When a Ti substitutional on Ta (TiTa) in ordered Ta$_{0.5}$Nb$_{0.5}$As in Imm2 (11.1% Ti-doped, +0.5% (001) epitaxial strain ({001} in tetragonal indexing)) is calculated with GGA-PBEsol, the a is 3.442 Å, the b-axis lattice constant is 3.460 Å, the c is 11.55 Å, the average distance from the impurity site to the 6 nearest atoms is 2.588 Å and the atomic volume change ΔΩ/Ω$_0$ is 0.015 %.

We ran GGA-PBEsol on a Sr substitutional on La (SrLa) in cerium lanthanum iron silicide (CeLaFe$_2$Si$_2$) in P4mm (1/4 substitution) and found that its substitution energy is 1.1 eV.

When FeB-type titanium monosilicide is calculated with GGA-PBEsol (remark: doubtful: the average over energy may be far from the value at the Fermi level itself, and can even change the other way), the average DOS within approximately ±0.4 eV of the Fermi level is 0.424 states/eV per atom.

We ran GGA-PBE on a (010) slab of MoGeSi in P2$_1$/m (5.1 Å thin film) and found that its electron work function is 4.6 eV.

When an O substitutional on N (ON) (site 3 of 8) in ordered Ge$_{1.5}$Si$_{1.5}$N$_4$ in Pm (1/16 substitution) is calculated with GGA-PBEsol, the substitution energy is 0.5 eV.

We ran GGA-PBEsol on the (11-20) surface of NiAgAl2 in R-3m (4.2 Å film) and found that its average DOS within approximately ±0.2 eV of the Fermi level is 0.696 states/eV per atom.

We ran LDA on O substituting for N (site 2 of 2) in TaNbN in P31m (1 in 9) (remark: doubtful: it includes the strain energy of another functional's geometry) and found that its substitution energy is -0.1 eV.

We ran GGA-PBEsol on a neutral Co-on-Ag antisite (CoAg) in Co-Ag-Al compound CoAgAl$_2$ in P4/mmm ((001) biaxial strain ε = -2.4% (indexed on the ordered crystal's axes), 32 atoms per cell) (remark: doubtful) and found that its total magnetization of the cell is 2.348 μ_B.

We ran HSE06@PBE on a (100) slab of theta-alumina (11.6 Å thin film) and found that its computed band gap is 6.3 eV. Experimentally, bulk Al2O3 (θ, C2/m) has a band gap of 7.4 eV.

When Bi$_2$SeSCl$_2$ in Pmc2$_1$ is calculated with GLLB-SC, the computed band gap is 3.0 eV.

We ran HSE06@PBE on lithium aluminum tantalum oxide (Li$_4$AlTaO$_6$) in Amm2 and found that its computed lowest direct band-gap energy E$_{dir}$ is 5.608 eV.

When a Cd substitutional on In (CdIn) in Pd-In compound PdIn in R$\bar{3}$m (1/16 substitution) is calculated with WC (remark: doubtful), the average DOS within approximately ±0.4 eV of the Fermi level is 0.360 states/eV per atom.

When a (100) slab of ordered PdGe$_{0.5}$Si$_{0.5}$ in Pmn2$_1$ (7.0 Å thin film) is calculated with PET-OMat-S (machine-learned potential), the surface formation energy is 1.1 J m-2.

When ordered Ge$_{0.75}$Si$_{0.25}$ in Pmn2$_1$ is calculated with GGA-PBEsol, the a is 3.947 Å, the b-axis lattice constant is 6.517 Å and the c is 6.832 Å.

We ran GGA-PBE on silver copper bromide (AgCuBr$_2$) in R3m and found that its elastic constant C$_{13}$ is 29.62 GPa, its elastic constant C$_{33}$ is 57.01 GPa, its elastic constant C$_{44}$ is 3.18 GPa, its ν$_{VRH}$ is 0.431, its longitudinal wave speed c$_L$ in a polycrystal is 2.816 km s⁻¹ and its S-wave velocity of the polycrystalline material is 0.978 km s⁻¹.

When the Ru-Ni-Al compound RuNiAl$_3$ in I4mm is calculated with GGA-PBEsol, the average DOS within approximately ±0.2 eV of the Fermi level is 0.312 states/eV per atom, the Voigt–Reuss–Hill shear modulus is 91.74 GPa, the Hill Young's modulus E$_H$ is 233.3 GPa, the elastic constant C$_{11}$ is 265.2 GPa, the elastic constant C$_{12}$ is 141.8 GPa and the elastic constant C$_{13}$ is 111.5 GPa.

We ran GGA-PBEsol on the (10-10) surface of FePd in P63/mmc (6.9 Å film) and found that its magnetic moment per atom is 1.7 μB/atom.

We ran GGA-PBEsol on a neutral Li interstitial in Li in Im-3m (54-atom cell) and found that its largest displacement magnitude among host-lattice atoms is 1.021 Å.

We ran HSE06 on the (100) surface of Mg3SSeTe in Imm2 (10.7 Å film) and found that its electron affinity is 3.1 eV.

When Pb$_3$CdSeTe$_3$ in Pmmm is calculated with GGA-PBEsol, the average volume per atom is 30 Å3/atom.

When Pt4GeSi3 in Pm is calculated with PET-OMat-S (machine-learned potential), the average volume per atom is 16 Å3/atom.

We ran GGA-PBE on a Ge substitutional on Fe (GeFe) in LiNbO3-type TiFeO$_3$ (1/8 substitution) and found that its substitution energy is 0.9 eV.

We ran PBE+rVV10L on Ta$_4$C$_3$P in Pm$\bar{3}$m and found that its average DOS within approximately ±0.4 eV of the Fermi level is 0.375 states/eV per atom.

When ThGeSe in I4/mmm is calculated with PET-OMat-S (machine-learned potential), the ΔE$_f$ is -1.3 eV atom⁻¹.